crystal & case & functional & remark & energy change from the stoichiometric interface (relative to O2 and H2 at 0 K, uncorrected) [eV per OH added] \\
\hline
ferroelectric Pca2_1 Hf0.5Zr0.5O2(001) film sandwiched between O-terminated IrO2(100) electrodes under short-circuit conditions & 8 cation planes thick, ordered alloy, rutile IrO2 strained to fit the film, abrupt single-domain model, polarization counted from cubic fluorite, with 1/2 O added and 1/2 H added for each outermost cation at its top interface, polarized toward the top interface & r²SCAN+rVV10 & not checked against measurements; the reference film became distorted at an interface; includes any change in the interface's reconstruction & -2.24 \\
ferroelectric o-phase (Pca21) HfO2 (111) layer between two grounded Ru (0001) contacts & 6 cation planes thick, hcp Ru strained to fit the film, abrupt single-domain model, polarization counted from cubic fluorite, with 1/2 O added and 1/2 H added for each outermost cation at its top interface, polarized toward the top interface & LDA on r²SCAN+rVV10 geometries & not checked against measurements; includes any change in the interface's reconstruction & -3.69 \\
ferroelectric o-phase (Pca21) ZrO2 (001) layer between two grounded W (110) contacts & 8 cation planes thick, bcc W strained to fit the film, abrupt single-domain model, polarization counted from cubic fluorite, with 1/2 O added and 1/2 H added for each outermost cation at its top interface, polarized away from the top interface & PBEsol with a finer k-mesh on r²SCAN+rVV10 geometries & not checked against measurements; includes any change in the interface's reconstruction & -4.39 \\